Computed values

At the DFT (PBEsol) level, Li$_{2}$AgBiCl$_{6}$ [No. 146] shows a bulk modulus B of 28 GPa.

At the MACE-MPA-0+D3(BJ) (machine-learned potential) level, Na$_{2}$Al$_{2}$S$_{3}$Se [No. 5] shows a bulk modulus B of 37 GPa.